DFT results

PBEsol run on Cs4CdPb3Br12 [Im-3m], +1.2% biaxial strain in the (001) plane finished: electron effective mass m* = 0.28 m_0
revPBE+D3(BJ) run on SnC3 [Pmm2] finished: average DOS within approximately ±0.2 eV of the Fermi level = 0.133 states/eV per atom